Crystal  Symmetry  Method  Shear modulus of elasticity [GPa]  Modulus of elasticity [GPa]
Ca3Pb3Bi6Te16  C2/m  r2SCAN+rVV10  18  47
BiBO3 (bismuth orthoborate)  P21/c  r2SCAN  33  85
NaBC  P63/mmc  r2SCAN  118  278
HfPSe  P4/nmm  r2SCAN  27  65
Fe4BeGeB2  I4/mcm  r2SCAN  115  289
LiBiO2(OH)2  P21/c  r2SCAN+rVV10  41  102
Sc2Cr3O12 (scandium(III) chromate)  R-3  r2SCAN+rVV10  13  32
Na3V4B10F2  R-3m  r2SCAN  135  319